DFT results

O interstitial in a stack of amorphous ZrO₂ between two TiN(001) electrodes, 3.2 Å inside the electrode from interface 1, 8.6×10¹³ per cm² by LAK (remark: one site in one model) -> Bader partial charge of O -1.16 e
substitutional O_N in a TiN(111)/o-Hf₀.₅Zr₀.₅O₂/TiN(111) stack, 1.2 Å inside the electrode from interface 1, at a site bonded to 6 Ti, 6.3×10¹³ per cm² by PBEsol (remark: one site in one model) -> Bader partial charge of O -1.42 e
O on N's site in a stack of amorphous HfO2 between TaN(001) electrodes with 4.8 more O per nm², 0.9 Å from the electrode's outer plane at interface 1, at a site bonded to 1 Hf + 5 Ta, 8.0×10¹³ per cm² by LAK (remark: one site in one model) -> Bader partial charge of O -1.36 e
O_N substitution in the TiN(001)/amorphous Ta₂O₅/TiN(001) sandwich, 4.2 Å inside the electrode from interface 1, at a site bonded to 6 Ti, 8.6×10¹³ per cm² by PBEsol (remark: one site in one model) -> Bader partial charge of O -1.40 e
substitutional O at the N site in an amorphous SiO₂ stack between TiN(001) electrodes with 1.7 extra O/nm², in the electrode's outer plane at interface 1, at a site bonded to 5 Ti, 8.6×10¹³ per cm² by LAK (remark: one site in one model) -> Bader partial charge of O -1.42 e
O_N in a stack of (001)-oriented m-HfO₂ between (111)-oriented TiN electrodes, 3.5 Å inside the electrode from interface 1, at a site bonded to 6 Ti, 6.3×10¹³ per cm² by LAK (remark: one site in one model) -> Bader partial charge of O -1.47 e